DFT results

According to rev-vdW-DF2, the reaction Ru(chd)(CO)3* → Ru(chd)(CO)2* + CO* on Al-terminated RuAl(100) precovered with 6.2 CH3 per nm² (1.61 nm² cell, chd: 1,3-cyclohexadiene) (remark: this method missed its lab check on clean surfaces' barriers) has an activation barrier from the adsorbed reactant of 1.70 eV, an energy of the transition state relative to the gas-phase reactant of 1.02 eV and an energy of the transition state less that on the clean surface, both relative to the gas of 1.94 eV.
At the rev-vdW-DF2 level, bond scission SiH3Cl* → SiH2Cl* + H* on Ru/Si-terminated CsCl-structure RuSi(110) bearing 3.1 coadsorbed PF3 per nm² (in-plane cell area 0.97 nm²) (remark: this method missed its lab check on clean surfaces' barriers; it may split as it lands) shows an activation barrier from the adsorbed reactant of 0.25 eV.
According to rev-vdW-DF2, the MoSi2(110) surface step SiF3I(a) → SiF2I(a) + F(a) (tetragonal phase, Mo/Si-terminated) (remark: this method missed its lab check; only an estimate, as no saddle converged) has an activation barrier from the adsorbed reactant of 0.47 eV and an energy of the transition state relative to the gas-phase reactant of -0.33 eV.
According to RPBE//rev-vdW-DF2, the reaction HCOOH* → HCO* + OH* on Ru(0001) precovered with 5.9 CO per nm² (1.02 nm² cell) (remark: the reactant is unbound in this method, so this means little) has an activation barrier from the adsorbed reactant of 0.48 eV.
At the rev-vdW-DF2 level, the reaction HCOOH* → HCO* + OH* on Mo(321) precovered with 9.0 CO per nm² (1.11 nm² cell) (remark: this method missed its lab check on clean surfaces' barriers; the surface itself rearranges; the layer has a lower arrangement that the search missed; the barrier may be too high, as the path starts above the reactants' lowest state; the layer rearranges into a higher form than its reference, and a lower one may exist; the search may have missed a lower arrangement of the layer) shows an activation barrier from the adsorbed reactant of 0.43 eV.
According to r2SCAN+rVV10//rev-vdW-DF2, the reaction Al(acac)I* → Al(acac)* + I* on Al-terminated Ni2Al3(10-11) (acac: acetylacetonate) (remark: the same calculation in rev-vdW-DF2 missed its lab check; the saddle is mainly another motion than the bond's breaking) has an activation barrier from the adsorbed reactant of 0.48 eV.
According to r2SCAN+rVV10//rev-vdW-DF2, the dissociation of adsorbed Ti(CH3)Cl into adsorbed Ti(CH3) and Cl on the Si/Ti-terminated Ti5Si3(0001) surface (remark: the same calculation in rev-vdW-DF2 missed its lab check; run without spin, with rev-vdW-DF2's change with spin added; the program warned about an electronic state) has an activation barrier from the adsorbed reactant of 0.46 eV.
At the RPBE//rev-vdW-DF2 level, the dissociation step MoP(PF3)2(ad) → MoP(PF3)(ad) + PF3(ad) on β-Mo2N(001) with mixed Mo/N termination (remark: the barrier may be too low, as DFT didn't follow the whole path) shows an activation barrier from the adsorbed reactant of 1.33 eV.
At the r2SCAN+rVV10//rev-vdW-DF2 level, the reaction CH* → C* + H* on Rh(211) precovered with 5.6 C per nm² (1.07 nm² cell) (remark: the same calculation in rev-vdW-DF2 missed its lab check on clean surfaces' barriers; the layer rearranges into a lower form than its reference; the layer has a lower arrangement that the search missed; the surface itself rearranges; counts from the reactant's rearranged layer; the slab's lower magnetic state isn't used) shows an activation barrier from the adsorbed reactant of 1.20 eV and a reverse activation barrier from the separately adsorbed products of 0.92 eV.
According to r2SCAN+rVV10//rev-vdW-DF2, N2H4* → 2 NH2* on acac-precovered Ir(111) (3.1 acac/nm²) (1.61 nm² cell, acac: acetylacetonate) (remark: the same calculation in rev-vdW-DF2 missed its lab check on clean surfaces' barriers; the layer rearranges into a higher form than its reference, and a lower one may exist; the layer has a lower arrangement that the search missed; the search may have missed a lower arrangement of the layer) has an activation barrier from the adsorbed reactant of 0.61 eV.
At the optB88-vdW//rev-vdW-DF2 level, the reaction SiHCl3* → SiCl3* + H* on Si-terminated PtSi(011) (axes b < a < c) precovered with 3.8 CH3 per nm² (1.58 nm² cell) (remark: the same calculation in rev-vdW-DF2 missed its lab check on clean surfaces' barriers) shows an activation barrier from the adsorbed reactant of 0.24 eV, an energy of the transition state relative to the gas-phase reactant of -0.37 eV and an energy of the transition state less that on the clean surface, both relative to the gas of -0.26 eV.
At the rev-vdW-DF2 level, the elementary step *SiClI2 → *SiI2 + *Cl on the Ni/Si-terminated (010) facet of NiSi in the cell setting with b < a < c (remark: this method missed its lab check) shows an activation barrier from the adsorbed reactant of 0.39 eV.
According to r2SCAN+rVV10//rev-vdW-DF2, the elementary step CHNH* → CNH* + H* on the Al/Cu-terminated θ-CuAl2(101) surface (remark: the same calculation in rev-vdW-DF2 missed its lab check) has an activation barrier from the adsorbed reactant of 1.64 eV.
At the optB88-vdW//rev-vdW-DF2 level, the reaction Sc(cyclo[C(CH2)CHCHCHCH])* → Sc* + cyclo[C(CH2)CHCHCHCH]* on Sc/Si-terminated ScSi(010) (axes c < a < b) (remark: the same calculation in rev-vdW-DF2 missed its lab check) shows an activation barrier from the adsorbed reactant of 1.49 eV.
At the optB88-vdW//rev-vdW-DF2 level, the splitting of surface-bound SiCl4 into surface-bound SiCl3 and one chlorine adatom on the Si termination of C54-TiSi2(111) precovered with CH3 at an areal density of 8.8 nm⁻² (in-plane cell area 1.36 nm²) (remark: the same calculation in rev-vdW-DF2 missed its lab check on clean surfaces' barriers; the surface itself rearranges; may include a further rebuilding of the surface; the barrier may be too low, as DFT didn't follow the whole path) shows an activation barrier from the adsorbed reactant of 1.64 eV and an energy of the transition state relative to the gas-phase reactant of 1.15 eV.
According to RPBE//rev-vdW-DF2, the reaction CO* → C* + O* on Al-terminated NiAl(100) has an activation barrier from the adsorbed reactant of 0.46 eV and an energy of the transition state relative to the gas-phase reactant of -0.64 eV.
According to RPBE//rev-vdW-DF2, the decomposition of surface-bound IrCl(CO)3 to surface-bound Ir(CO)3 and Cl on Si-terminated IrSi(011) (b < a < c) bearing an I precoverage of 7.6 per nm² (in-plane cell area 1.57 nm²) (remark: the saddle has no imaginary mode on a rigid slab; the layer rearranges into a higher form than its reference, and a lower one may exist; the reactant is unbound in this method, so this means little) has an activation barrier from the adsorbed reactant of 3.61 eV.
According to optB88-vdW//rev-vdW-DF2, the reaction SiCl2N(CH3)2* → SiClN(CH3)2* + Cl* on Si-terminated Mo5Si3(110) (remark: the same calculation in rev-vdW-DF2 missed its lab check) has an activation barrier from the adsorbed reactant of 0.50 eV.
According to r2SCAN+rVV10//rev-vdW-DF2, the reaction Cu(acac)* → Cu* + acac* on Al/Cu-terminated η2-CuAl(001) (axes b < c < a) (acac: acetylacetonate) (remark: the same calculation in rev-vdW-DF2 missed its lab check) has an activation barrier from the adsorbed reactant of 0.72 eV.
According to optB88-vdW//rev-vdW-DF2, the reaction Co(tmeda)Cl2* → CoCl2* + tmeda* on Si-terminated CoSi2(111) precovered with 8.1 H per nm² (1.49 nm² cell, tmeda: tetramethylethylenediamine) (remark: the same calculation in rev-vdW-DF2 missed its lab check on clean surfaces' barriers; an adsorbed state may be short-lived; it may split as it lands; the layer has a lower arrangement that the search missed) has an activation barrier from the adsorbed reactant of 0.67 eV.
At the rev-vdW-DF2 level, the reaction Ti(NH3)CpCl* → TiCpCl* + NH3* on N/Ti-terminated TiN(100) (remark: this method missed its lab check) shows an activation barrier from the adsorbed reactant of 0.09 eV.
At the r2SCAN+rVV10//rev-vdW-DF2 level, CHNH(ads) → CH(ads) + NH(ads) on HfSi(210) (Si termination, cell axes b < c < a) (remark: the same calculation in rev-vdW-DF2 missed its lab check) shows an activation barrier from the adsorbed reactant of 1.05 eV.